| Compound | Symmetry | Case | Theory | Seebeck coefficient at 300 K (doping 1e+18 per cm³) [μV/K] | Seebeck coefficient at 300 K (doping 1e+19 per cm³) [μV/K] | Seebeck coefficient at 300 K (doping 1e+20 per cm³) [μV/K] | Seebeck coefficient at 300 K (doping 1e+21 per cm³) [μV/K] |
|---|---|---|---|---|---|---|---|
| Sr3Ta2O8 | C2/c | electrons | r2SCAN + SOC | -677 | -479 | -284 | -110 |